Computed values

The reaction N-H* + MoO2Cl2 → N-MoO2Cl* + HCl at a full inhibitor layer of 1,2,4-triazole (bound by triazole + NH2* → C2H2N3* + NH3; 3.4 per nm²) on a-Si3N4 with 4.3 NH2/nm² and 4.3 NH/nm² (simulation cell cross-section 1.16 nm²) was studied in optB88-vdW//r2SCAN+rVV10 (remark: not checked against measurements; its edge-sharing tetrahedra may be unusually reactive; one patch of a glass that a learned potential made; the slab has a lower form), where its transition-state energy relative to the separated reactants equals 0.45 eV and its activation barrier relative to the adsorbed state equals 1.73 eV.
Within optB88-vdW//r2SCAN+rVV10, the reaction Hf(NMe2)4 → Hf(NMe2)3* + NMe2* (Hf(NMe2)4 = tetrakis(dimethylamido)hafnium) at a full inhibitor layer of 1,3-diisopropylimidazol-2-ylidene (bound by IiPr → C9H15N2* + ½ H2; 1.3 per nm²) on clean (110) surface of tungsten (simulation cell cross-section 1.48 nm²) (remark: not checked against measurements; from a constrained structure, not a true saddle; the top may be a constrained point on the way into the layer) is found to have a transition-state energy relative to the separated reactants of -0.15 eV, an activation barrier relative to the adsorbed state of 1.10 eV and a ΔE‡ shift of the TS level by the inhibitor (inhibited − uninhibited, best site on each) of 2.82 eV.
The reaction [C2H5S]* + Hf(NMe2)4 → NMe2* + [C2H5S]Hf(NMe2)3 (Hf(NMe2)4 = tetrakis(dimethylamido)hafnium) at a full inhibitor layer of ethanethiol (bound by EtSH + OH* → C2H5S* + H2O; 3.3 per nm²), less one molecule per cell, on amorphous HfO2 with 6.7 OH per nm² (1.19 nm² cell) was studied in r2SCAN+rVV10 (remark: not checked against measurements; an unconfirmed saddle; one patch of a glass that a learned potential made), where its transition-state energy relative to the separated reactants equals -0.59 eV and its activation barrier relative to the adsorbed state equals 0.66 eV.
Within rev-vdW-DF2 on r2SCAN+rVV10 geometries, the reaction Si-O + NH3 → Si-NH2 + H-O of one molecule with one Si-O bond in amorphous SiO2 structure of typical density obtained via bond-switching moves (search over bonds of this kind, lowest result) (remark: barely checked against measurements; the glass is a bond-switching model; probably about 0.2 eV too low, to judge by coupled cluster on molecules) is found to have a reaction barrier measured from the free molecule and the empty glass of 0.42 eV.
The reaction Hf(NMe2)4 → Hf(NMe2)3* + NMe2* (Hf(NMe2)4 = tetrakis(dimethylamido)hafnium) at a full inhibitor layer of butanethiol (bound by BuSH → C4H9S* + ½ H2; 5.9 per nm²) on bare Mo(110) (1.54 nm² cell) was studied in optB88-vdW//r2SCAN+rVV10 (remark: not checked against measurements; a surface atom is drawn up, over an unknown barrier; from a constrained structure, not a true saddle), where its transition-state energy relative to the separated reactants equals 6.50 eV, its activation barrier relative to the adsorbed state equals 7.30 eV and its ΔE‡ shift of the TS level by the inhibitor (inhibited − uninhibited, best site on each) equals 9.25 eV.
Within optB88-vdW//r2SCAN+rVV10, the reaction Hf(NMe2)4 → C8H23HfN4* + H* (by C-H scission; Hf(NMe2)4 = tetrakis(dimethylamido)hafnium) at a full inhibitor layer of (dimethylamino)trimethylsilane (bound by SiMe3(NMe2) + H* → SiC3H9* + C2H7N; 2.5 per nm²) on amorphous RuO2 film on Ru(0001) bearing 3.8 OH/nm² (model of the native oxide on Ru) (simulation cell cross-section 1.57 nm²) (remark: not checked against measurements; its electronic state is in doubt; one patch of a glass that a learned potential made) is found to have a transition-state energy relative to the separated reactants of 0.53 eV, an activation barrier relative to the adsorbed state of 1.45 eV, a ΔE‡ shift of the TS level by the inhibitor (inhibited − uninhibited, best site on each) of 2.45 eV and an energy change of reaction from isolated reactants to adsorbed products of -0.07 eV.
The reaction Ru(EtCp)2 → C14H17Ru* + H* (by C-H scission; Ru(EtCp)2 = bis(ethylcyclopentadienyl)ruthenium) at a full inhibitor layer of (dimethylamino)trimethylsilane (bound by SiMe3(NMe2) → SiC5H14N* + ½ H2; 1.9 per nm²) on clean (0001) surface of ruthenium (simulation cell cross-section 1.57 nm²) was studied in optB88-vdW//r2SCAN+rVV10 (remark: not checked against measurements; the inhibitors move aside, over an unknown barrier; the top may be a constrained point on the way into the layer), where its transition-state energy relative to the separated reactants equals -0.46 eV and its ΔE‡ shift of the TS level by the inhibitor (inhibited − uninhibited, best site on each) equals 1.21 eV.
The reaction Mo(PhEt)2 → Mo(PhEt)* + PhEt* (Mo(PhEt)2 = bis(ethylbenzene)molybdenum) on clean (111) surface of platinum (simulation cell cross-section 1.07 nm²) was studied in RPBE//r2SCAN+rVV10 (remark: r2SCAN+rVV10 missed its lab check on barriers; a structure isn't fully relaxed; from a constrained structure, not a true saddle; its electronic state is in doubt), where its transition-state energy relative to the separated reactants equals 0.43 eV.
Within r2SCAN+rVV10, the reaction NH3(g) → NH2* + H* (dissociative adsorption; NH2 goes to the Ga atom and H to the N atom) at two bonded surface atoms (bare Ga and bare N) on Al0.25Ga0.75N(10-10) surface without adsorbates (periodic surface cell, 1.29 nm²) (remark: this method missed its lab check on barriers; one random arrangement of the alloy) is found to have a transition-state energy relative to the separated reactants of -0.83 eV and a barrier for the reverse reaction of 1.31 eV.
The reaction O-H* + HfCl4 → O-HfCl3* + HCl at a full inhibitor layer of pyridine (bound by pyridine + H* → C5H6N*; 1.4 per nm²), less one molecule per cell, on amorphous TiO2 with 4.1 OH per nm² (1.46 nm² cell) was studied in ωB97M-V//r2SCAN+rVV10 (remark: not checked against measurements; one patch of a glass that a learned potential made), where its transition-state energy relative to the separated reactants equals -1.06 eV, its activation barrier relative to the adsorbed state equals 1.48 eV, its ΔE‡ shift of the TS level by the inhibitor (inhibited − uninhibited, best site on each) equals 0.38 eV, its energy change of reaction from isolated reactants to adsorbed products equals -1.28 eV and its reaction energy including product desorption, relative to the separated reactants equals -0.92 eV.
Within rev-vdW-DF2//r2SCAN+rVV10, the reaction [C4H12NSi]* + Mo(NtBu)2(NMe2)2 → NMe2* + [C4H12NSi]Mo(NtBu)2(NMe2)* (Mo(NtBu)2(NMe2)2 = bis(tert-butylimido)bis(dimethylamido)molybdenum) at a full inhibitor layer of bis(dimethylamino)dimethylsilane (bound by SiMe2(NMe2)2 → SiC4H12N* + C2H6N*; 1.1 per nm²) on clean TiN(100) surface (simulation cell cross-section 1.78 nm²) (remark: not checked against measurements; its electronic state is in doubt) is found to have a transition-state energy relative to the separated reactants of 2.20 eV and an activation barrier relative to the adsorbed state of 2.91 eV.
Within optB88-vdW//r2SCAN+rVV10, the reaction PH3 → PH2* + H* on amorphous Al2O3 with 7.2 OH per nm² (1.11 nm² cell) (remark: r2SCAN+rVV10 missed its lab check on barriers; one patch of a glass that a learned potential made; the slab has a lower form) is found to have a transition-state energy relative to the separated reactants of 1.77 eV.
Within optB88-vdW//r2SCAN+rVV10, the reaction Ru(tmm)(CO)3 → Ru(tmm)(CO)2* + CO (Ru(tmm)(CO)3 = tricarbonyl(trimethylenemethane)ruthenium) at a full inhibitor layer of ethanol (bound by EtOH + OH* → C2H5O* + H2O; 4.7 per nm²) on amorphous Ta2O5 film surface with an areal OH density of 4.7/nm² (simulation cell cross-section 1.27 nm²) (remark: not checked against measurements; a surface atom is drawn up, over an unknown barrier; from a constrained structure, not a true saddle; one patch of a glass that a learned potential made; the slab has a lower form) is found to have a transition-state energy relative to the separated reactants of 2.85 eV, an activation barrier relative to the adsorbed state of 3.52 eV and a ΔE‡ shift of the TS level by the inhibitor (inhibited − uninhibited, best site on each) of 2.31 eV.
Within PBE0-D3(BJ) on r2SCAN+rVV10 geometries, the reaction Hf-N + NH3 → Hf-NH2 + H-N of one molecule with one Hf-N bond in amorphous Hf2Si2O5N2 (at one 2.38 Å bond picked as typical, with the attacked Hf bonded to 4 O and 2 N, and the leaving N to 2 Si and 2 Hf at angles of 94°, 96° and 141° to the bond) (remark: barely checked against measurements; a learned potential made the glass; other bonds change too; probably about 0.2 eV too low, to judge by coupled cluster on molecules; the search is unsure in glasses with a metal; the highest of 2 saddles) is found to have a reaction barrier measured from the free molecule and the empty glass of 1.74 eV and an activation barrier ΔE‡ referenced to the molecule's most stable precursor state at the bond of 1.77 eV.
Within r2SCAN+rVV10, the reaction [C2H5O]* + Hf(NMe2)4 → NMe2* + [C2H5O]Hf(NMe2)3 (Hf(NMe2)4 = tetrakis(dimethylamido)hafnium) at a full inhibitor layer of ethanol (bound by EtOH + OH* → C2H5O* + H2O; 4.5 per nm²) on monoclinic ZrO2(-111), hydroxylated (4.5 bridging OH per nm²) (simulation cell cross-section 1.33 nm²) (remark: not checked against measurements; from a constrained structure, not a true saddle) is found to have a transition-state energy relative to the separated reactants of 0.62 eV and an activation barrier relative to the adsorbed state of 1.27 eV.
Within r2SCAN+rVV10, the reaction Si-N + HF → Si-F + H-N of one molecule with one Si-N bond in amorphous SiCN:H with a hydrogen content of 39 at.% (simulation cell Si36N22C28H54) (single representative site, d(Si–N) = 1.77 Å, attacked Si coordination: 1 N + 3 C, leaving N coordination: 3 Si, ∠Si–N–Si = 113° and 119° to the breaking bond) (remark: barely checked against measurements; the glass is a bond-switching model; probably about 0.2 eV too low, to judge by coupled cluster on molecules; the highest of 2 saddles) is found to have a reaction barrier measured from the free molecule and the empty glass of 0.85 eV and an activation barrier ΔE‡ referenced to the molecule's most stable precursor state at the bond of 1.45 eV.